Calculations on SnS-type Janus monolayer SiGeS2 having Si–S atoms on the top face and Ge–S atoms on the bottom face (uniform polarization reversal at fixed lattice, s is the path length over all atoms) with r2SCAN+rVV10 (remark: not checked against measurements) yield a metal-atom polar displacement along the armchair axis (s = 0.28 Å) of 0.62 angstrom, a metal-atom polar displacement along the armchair axis (s = 0.5 Å) of 0.46 angstrom, a metal-atom polar displacement along the armchair axis (s = 0.73 Å) of 0.30 angstrom, a metal-atom polar displacement along the armchair axis (s = 1.02 Å) of 0.12 angstrom, a metal-atom polar displacement along the armchair axis (s = 1.26 Å) of -0.01 angstrom and a metal-atom polar displacement along the armchair axis (s = 1.53 Å) of -0.13 angstrom.